* LuSi (Cmcm), exactly stoichiometric: RPBE + transition-state theory with r²SCAN vibrations (remark: the same calculation in r2SCAN missed its lab check on diffusion in compounds; a lower path may exist) local Arrhenius slope −k_B ∂ln D/∂(1/T) at 300 °C for net-transport, non-tracer D of whole formula units along c 3.96 eV, lg(D_∥c/(cm²/s)) for net, non-tracer transport of complete formula units, T = 100 °C -53.8, lg(D_∥c/(cm²/s)) for net, non-tracer transport of complete formula units, T = 300 °C -35.1, lg(D_∥c/(cm²/s)) for net, non-tracer transport of complete formula units, T = 400 °C -29.9
* amorphous Si36N22C28H54 (SiCN:H, [H] = 39 at.%), reaction Si-H + H2 → Si-H + H2 of one molecule with one Si-H bond, at one 1.48 Å bond picked for a low transition state, with the attacked Si bonded to 1 H and 3 C, and the leaving H to 1 Si, in the product: r²SCAN+rVV10 (remark: the glass is a bond-switching model) distance of the molecule's attacking hydrogen atom from the attacked silicon atom 1.48 Å